{"formula": "Bi2SiN2O2", "sg": "P-3m1", "xc": "DFT-LDA", "lowest optical phonon at the zone centre (negative if imaginary) [cm⁻¹]": 64.44}